Computed values

PBEsol gives LaAgCuAl₃ (P6̄m2, #187) a compression modulus of 96 GPa.

HSE06 gives Mg₂BiS (R3̄m, #166) a compression modulus of 58 GPa.

PBEsol predicts that Mg₂SnTe₃ (P3̄m1, #164) has a compression modulus of 48 GPa.

PET-OMAD-S (machine-learned potential) predicts that HfZrTiN₃ (P3̄m1, #164) has a compression modulus of 252 GPa.

PET-OMAD-S (machine-learned potential) predicts that Ta₃W (P4/mmm, #123) has a compression modulus of 199 GPa.

PBEsol gives palladium diarsenide (Pa3̄, #205) a compression modulus of 130 GPa.

HSE06 gives HfTiMoPd (F4̄3m, #216) a compression modulus of 176 GPa.

PET-MAD-S 1.6+D3(BJ) (machine-learned potential) gives Au₄S₄IBr₃ (P1, #1) a compression modulus of 23 GPa.

PBEsol predicts that AlSc₃Ru₂ (P4/mmm, #123) has a compression modulus of 120 GPa.

PBEsol gives Na₂ScInI₆ (R3, #146) a compression modulus of 15 GPa.

SOGGA predicts that Na2ScO6Cl (R-3) has a compression modulus of 141 GPa.

PBEsol predicts that CdGePSb (I2₁2₁2₁, #24) has a compression modulus of 57 GPa.

PBEsol gives LaZrZn6 (P-6m2) a compression modulus of 87 GPa.

PBEsol predicts that LiZn₂GaO₄ (I4̄2m, #121) has a compression modulus of 116 GPa.

HSE06 gives Ga₅AlN₆ (Cmmm, #65) a compression modulus of 256 GPa.

PBEsol predicts that Al2STeSe (Cc) has a compression modulus of 28 GPa.

HSE06 predicts that FrLuO2 (P63/mmc) has a compression modulus of 88 GPa.

PET-OMat-S (machine-learned potential) gives SrAu₂P (I4̄m2, #119) a compression modulus of 68 GPa.

GFN1-xTB (tight binding) gives Sn₃Si₅ (I4̄2m, #121) a compression modulus of 74 GPa.

PBEsol gives Sr₃Sc₂O₅S (P4/mmm, #123) a compression modulus of 92 GPa.

SevenNet-l3i5 (machine-learned potential) gives Y₂LuInO (P4/mmm, #123) a compression modulus of 103 GPa.

N12 gives RbZnAs (P4/nmm, #129) a compression modulus of 15 GPa.

PBEsol gives Zn₄SeTe₃ (P3m1, #156) a compression modulus of 53 GPa.

PBEsol predicts that InGa₃Al₂N₆ (Cm, #8) has a compression modulus of 181 GPa.

PET-OMAD-S (machine-learned potential) gives Ga₄PN₃ (Cm, #8) a compression modulus of 138 GPa.

PBEsol gives NbMo₂ (Fmmm, #69) a compression modulus of 248 GPa.

PBEsol predicts that Y₂ScInN₄ (I4/mmm, #139) has a compression modulus of 176 GPa.

HSE06 gives HfRuRhGa (F4̄3m, #216) a compression modulus of 219 GPa.

r2SCAN gives ZnCd₃SSe₂Te (P1, #1) a compression modulus of 53 GPa.

PBEsol predicts that CuHg₂GaS₄ (I4̄, #82) has a compression modulus of 72 GPa.

MACE-MPA-0 (machine-learned potential) gives CsHI₂ (I4/mcm, #140) a compression modulus of 9 GPa.

r2SCAN predicts that orthorhombic VIr has a compression modulus of 296 GPa.